compound & space group & system & functional & remark & result \\
\hline
VSe$_2$H & R3m & - & r²SCAN & doubtful: it includes the strain energy of another functional's geometry & energy of formation -0.6 eV/atom \\
A15 Nb$_3$Al & Pm$\bar{3}$n & Al-site Pb, 1 in 8 & r²SCAN & - & substitution energy 1.0 eV \\
Hf4ZrC2N3 & I4mm & neutral N vacancy (site 3 of 3), 50-atom cell, from the pure elements & SG4 & doubtful: it includes the strain energy of another functional's geometry & defect formation energy 3.5 eV \\
Ti$_2$Pt$_2$SeS$_3$Te$_4$ & P1 & - & rev-vdW-DF2 & doubtful: it relaxed to a cell whose proportions differ from the given one's by over 8% & volume 23 Å³/atom \\
YLuCu2C2 & Fmmm & - & HSE06 & - & energy of formation -0.2 eV/atom \\
BaPt$_2$In & P6$_3$/mmc & Ba-site Rb, 1 in 8 & PET-OMAD-S (machine-learned potential) & - & substitution energy 1.7 eV \\
SrBi$_2$TiO$_6$ & R3 & - & HSE06 & doubtful: it includes the strain energy of another functional's geometry & energy of formation -2.1 eV/atom \\
HfPo & P6$_3$/mmc & (10$\bar{1}$0) surface plane, 9.6 Å film & HSEsol & - & calculated band gap 0.0 eV \\
Ti2VAu & P42/mmc & neutral V vacancy, 32-atom cell & PBEsol+DMFT & - & largest lasting moment of a d shell in the paramagnet 1.634 μB; largest instantaneous moment of a d shell 2.507 μB \\
Pd$_3$Au$_8$ & C2/m & Au-site Cd (site 3 of 4), 1 in 24 & r²SCAN & - & density of states within about 0.4 eV of the Fermi level 0.294 states/eV per atom \\
La$_2$Y$_3$ScTe$_6$ & P$\bar{1}$ & neutral La on the Y site (site 1 of 2), 36-atom cell & PBEsol & - & density of states within about 0.4 eV of the Fermi level 0.670 states/eV per atom \\
Sb3AsS6 & - & neutral As vacancy in a sheet, 40-atom cell & r²SCAN & doubtful & net spin moment of the cell 0.500 μB; largest spin moment on one atom 0.035 μB \\